tetragonal Sc₂O₂Se [#139] by DFT-PBE → formation energy from the elements -2.87 eV per atom